Simulation summary

r2SCAN meta-GGA gives trigonal Be₂CaP₂ in P-3m1, No. 164 a volume of 16.0 Å³/atom.
r²SCAN+U predicts that rhombohedral MoHg₃O₆ in R-3, No. 148 has a volume of 15.5 Å³/atom.
r2SCAN meta-GGA gives the (101) tetragonal Al₂Pt₂Ca surface in I4/mmm, No. 139 a surface energy of 1.33 J/m2.
r2SCAN meta-GGA predicts that the (10-10) hexagonal iridium(VI) oxide surface in P6₃22, No. 182 has a surface energy of 1.11 J/m2.
AMSET without the carriers' screening of phonons (r²SCAN's bands fitted to HSE06's, with spin-orbit coupling) gives tetragonal CdAg₂SiTe₄ in I-4, No. 82 (temperature: 600, bands: hse06, carriers: holes, doping: 19) a mobility of holes at 600 K by AMSET of 30 cm²/(V s), a mobility of holes at 600 K by AMSET along the second-best axis of 28 cm²/(V s), a share of polar phonons in the pure crystal's scattering of holes at 600 K of 90 %, a rate at which polar phonons scatter holes in the pure crystal at 600 K of 83.0 per ps, a mobility with 10¹⁹ holes per cm³ at 600 K by AMSET of 25 cm²/(V s) and a conductivity with 10¹⁹ holes per cm³ at 600 K by AMSET of 39 S/cm.
r2SCAN meta-GGA predicts that orthorhombic In₃Cu₂Pt₃ in Cmcm, No. 63 has a spin polarisation of the current, negative for the minority spin of 0.00 %, a lowest plasma frequency of any direction of 4.71 eV, a highest plasma frequency of any direction of 6.12 eV, a resistivity times mean free path of 13.7 10⁻¹⁶ Ω m², a resistivity times mean free path, along the best axis of 11.9 10⁻¹⁶ Ω m² and a resistivity times mean free path, along the worst axis of 18.4 10⁻¹⁶ Ω m².
r²SCAN+rVV10 gives rhombohedral CaBaPCl in R3m, No. 160 a net moment of 0.00 μB/atom.
r2SCAN meta-GGA predicts that monoclinic Ta₃YO₉ in P2₁/m, No. 11 has a lattice thermal conductivity in its best direction at 300 K by the Boltzmann equation in r2SCAN of 8.20 W/(m K) and a ratio of the lattice thermal conductivity to the linear expansion at 300 K in r2SCAN of 0.94 MW/m.